We ran DFT (PBEsol) on lead tin sulfide (Pb7SnS8) in Fm-3m and found that its wavenumber of the lowest-lying optical phonon at the Brillouin zone centre (negative if imaginary) is -25.49 cm⁻¹.
When CGe2Si5 in I-42m ([110], [001] shear strain component = +2.25%) is calculated with GFN1-xTB (tight binding), the wavenumber of the lowest-lying optical phonon at the Brillouin zone centre (negative if imaginary) is 134.8 cm⁻¹.